Simulation summary

compound, symmetry, functional, result
GaRhRuTi, "F-43m, cubic", r2SCAN meta-GGA, bulk modulus 230 GPa
CuFe4La3O15Sr2, "R-3m, rhombohedral", r2SCAN+U, mean Bader basin volume (Sr) 15.3 Å³; mean Bader basin volume (La) 17.6 Å³; mean Bader basin volume (Cu) 7.2 Å³; mean Bader basin volume (Fe) 6.6 Å³; mean Bader basin volume (O) 11.6 Å³